First-principles data

the reaction AlH2* → AlH* + H* on Mo(110) by r2SCAN+rVV10//rev-vdW-DF2 (remark: the same calculation in rev-vdW-DF2 missed its lab check; no saddle, as the path falls straight to the products; the top lies below the separated reactants or products) => energy of the highest point on the proposed path relative to the adsorbed reactant -0.07 eV
the reaction CHOH* → COH* + H* on Rh(211) by RPBE//rev-vdW-DF2 (remark: no saddle, as the path falls straight to the products) => energy of the highest point on the proposed path relative to the adsorbed reactant 0.50 eV